Simulation summary

[r²SCAN] ScZrCu10 (Pmmm): Bader partial charge averaged over Sc sites = 1.65 e, Bader partial charge averaged over Zr sites = 1.66 e, Bader partial charge averaged over Cu sites = -0.33 e
[r2SCAN+U+rVV10] TlPbFeBr5 (C2/c): Bader partial charge averaged over Tl sites = 0.73 e, Bader partial charge averaged over Pb sites = 1.21 e, Bader partial charge averaged over Fe sites = 1.21 e, Bader partial charge averaged over Br sites = -0.63 e
[r2SCAN+U] barium manganese carbonate (R-3): Bader partial charge averaged over Ba sites = 1.70 e, Bader partial charge averaged over Mn sites = 1.64 e, Bader partial charge averaged over C sites = 2.36 e, Bader partial charge averaged over O sites = -1.34 e
[r²SCAN] Ir3Ga2S2 (R-3m): Bader partial charge averaged over Ir sites = -0.24 e, Bader partial charge averaged over Ga sites = 0.87 e, Bader partial charge averaged over S sites = -0.50 e
[r²SCAN] K2F13 (P-1): Bader partial charge averaged over K sites = 0.93 e, Bader partial charge averaged over F sites = -0.14 e
[r²SCAN] BaLaIn2 (P4/mmm): Bader partial charge averaged over Ba sites = 1.12 e, Bader partial charge averaged over La sites = 1.22 e, Bader partial charge averaged over In sites = -1.17 e
[r2SCAN+rVV10] InSnCl3 (R3c): Bader partial charge averaged over In sites = 0.80 e, Bader partial charge averaged over Sn sites = 1.30 e, Bader partial charge averaged over Cl sites = -0.70 e
[r²SCAN] Ca2Pd3InGa4 (P-4m2): Bader partial charge averaged over Ca sites = 1.43 e, Bader partial charge averaged over Pd sites = -1.02 e, Bader partial charge averaged over In sites = 0.05 e, Bader partial charge averaged over Ga sites = 0.04 e
[r2SCAN+U] Cr2P3O10 (P21/m): Bader partial charge averaged over Cr sites = 1.81 e, Bader partial charge averaged over P sites = 3.89 e, Bader partial charge averaged over O sites = -1.53 e
[r²SCAN] LiBaAsF6 (P312): Bader partial charge averaged over Li sites = 0.92 e, Bader partial charge averaged over Ba sites = 1.77 e, Bader partial charge averaged over As sites = 2.03 e, Bader partial charge averaged over F sites = -0.79 e
[r²SCAN] Sc2TiNi2 (Immm): Bader partial charge averaged over Sc sites = 1.45 e, Bader partial charge averaged over Ti sites = 0.62 e, Bader partial charge averaged over Ni sites = -1.77 e
[r2SCAN+rVV10] Tl3La2ScTe6 (C2/m): Bader partial charge averaged over Tl sites = 0.49 e, Bader partial charge averaged over La sites = 1.72 e, Bader partial charge averaged over Sc sites = 1.71 e, Bader partial charge averaged over Te sites = -1.10 e
[r²SCAN] V5Ni4Pd (P4/mmm): Bader partial charge averaged over V sites = 0.83 e, Bader partial charge averaged over Ni sites = -0.83 e, Bader partial charge averaged over Pd sites = -0.85 e
[r²SCAN] TlCu4S3 (P4/mmm): Bader partial charge averaged over Tl sites = 0.65 e, Bader partial charge averaged over Cu sites = 0.52 e, Bader partial charge averaged over S sites = -0.91 e
[r²SCAN] Ca2Ni4AsP3 (P-4m2): Bader partial charge averaged over Ca sites = 1.39 e, Bader partial charge averaged over Ni sites = -0.05 e, Bader partial charge averaged over As sites = -0.29 e, Bader partial charge averaged over P sites = -0.76 e
[r²SCAN] Ca2Pd3Ga4Ge (P-4m2): Bader partial charge averaged over Ca sites = 1.43 e, Bader partial charge averaged over Pd sites = -1.00 e, Bader partial charge averaged over Ga sites = 0.14 e, Bader partial charge averaged over Ge sites = -0.43 e
[r²SCAN] NbMn4Fe (F-43m): Bader partial charge averaged over Nb sites = 0.86 e, Bader partial charge averaged over Mn sites = -0.23 e, Bader partial charge averaged over Fe sites = 0.06 e
[r2SCAN+rVV10] CdPdCl4 (P21/c): Bader partial charge averaged over Cd sites = 1.21 e, Bader partial charge averaged over Pd sites = 0.70 e, Bader partial charge averaged over Cl sites = -0.48 e
[r2SCAN+rVV10] C15H17FN2O2 (P-1): Bader partial charge averaged over C sites = 0.27 e, Bader partial charge averaged over H sites = 0.05 e, Bader partial charge averaged over O sites = -1.20 e, Bader partial charge averaged over N sites = -0.90 e, Bader partial charge averaged over F sites = -0.69 e
[r2SCAN+rVV10] Rb3InSe3 (C2/m): Bader partial charge averaged over Rb sites = 0.80 e, Bader partial charge averaged over In sites = 1.07 e, Bader partial charge averaged over Se sites = -1.16 e
[r²SCAN] YFeNi (Imma): Bader partial charge averaged over Y sites = 1.46 e, Bader partial charge averaged over Fe sites = -0.47 e, Bader partial charge averaged over Ni sites = -0.99 e
[r²SCAN] PdIrVS4 (Imma): Bader partial charge averaged over Pd sites = 0.35 e, Bader partial charge averaged over Ir sites = 0.61 e, Bader partial charge averaged over V sites = 1.52 e, Bader partial charge averaged over S sites = -0.62 e
[r2SCAN+rVV10] Tl2BaCeSe4 (P2/m): Bader partial charge averaged over Tl sites = 0.56 e, Bader partial charge averaged over Ba sites = 1.41 e, Bader partial charge averaged over Ce sites = 1.84 e, Bader partial charge averaged over Se sites = -1.09 e
[r2SCAN+rVV10] C12H22Br2 (C2/c): Bader partial charge averaged over C sites = -0.01 e, Bader partial charge averaged over H sites = 0.02 e, Bader partial charge averaged over Br sites = -0.20 e
[r²SCAN] Zr6As2N (C2/m): Bader partial charge averaged over Zr sites = 0.95 e, Bader partial charge averaged over As sites = -1.88 e, Bader partial charge averaged over N sites = -1.94 e
[r2SCAN+rVV10] C6H8N2O2S (P-1): Bader partial charge averaged over C sites = 0.64 e, Bader partial charge averaged over H sites = 0.13 e, Bader partial charge averaged over O sites = -1.22 e, Bader partial charge averaged over N sites = -1.30 e, Bader partial charge averaged over S sites = 0.14 e
[r²SCAN] Ti6VGa5 (P2/m): Bader partial charge averaged over Ti sites = 0.94 e, Bader partial charge averaged over V sites = -0.10 e, Bader partial charge averaged over Ga sites = -1.10 e
[r²SCAN] V2FeGe (P2_1/m): Bader partial charge averaged over V sites = 0.70 e, Bader partial charge averaged over Fe sites = -0.40 e, Bader partial charge averaged over Ge sites = -1.00 e
[r2SCAN+rVV10] Ba6RhP2I3 (C2/m): Bader partial charge averaged over Ba sites = 1.30 e, Bader partial charge averaged over Rh sites = -1.59 e, Bader partial charge averaged over P sites = -1.86 e, Bader partial charge averaged over I sites = -0.82 e
[r²SCAN] Ca4RhO6 (R-3c): Bader partial charge averaged over Ca sites = 1.56 e, Bader partial charge averaged over Rh sites = 1.47 e, Bader partial charge averaged over O sites = -1.28 e
[r²SCAN] Ca2Ir4GeSi3 (P-4m2): Bader partial charge averaged over Ca sites = 1.43 e, Bader partial charge averaged over Ir sites = -1.64 e, Bader partial charge averaged over Ge sites = 0.44 e, Bader partial charge averaged over Si sites = 1.08 e
[r²SCAN] LaCuAg2 (C2/c): Bader partial charge averaged over La sites = 1.45 e, Bader partial charge averaged over Cu sites = -0.37 e, Bader partial charge averaged over Ag sites = -0.54 e